Calculated properties

Task: estimate the r²SCAN+rVV10 result for the band of the rock of CH3 bonded to N (mixed with the antisymmetric N-C stretch of CH3 bonded to N; bend of OH bonded to Si; the 3rd highest in wavenumber of 3 such; one mode per cell) at the reacting site before the step O-Mo(NMe2)3* → O-MoH(NMe2)2* + MeN=CH2 (earlier: Mo(NMe2)4 binds at O-H and loses NMe2 as HNMe2) on hydroxylated α-cristobalite SiO2(101) (single silanols, 4.9 OH/nm²) (1.6 nm² surface cell) (remark: not checked against measurements).
Answer: infrared intensity (per cell, field normal to the surface) 2.4 km/mol

Task: estimate the rev-vdW-DF2 result for the band of the scissor of NH2 bonded to Si (4 modes per cell) at the reacting site before the step N-H* + MoO2Cl2 → N-MoO2Cl* + HCl on Si(100)-(2×1), with one NH2 and one H on each dimer, and every NH2 on the same side of the row (1.2 nm² cell) (remark: not checked against measurements).
Answer: infrared intensity (per cell, field normal to the surface) 33 km/mol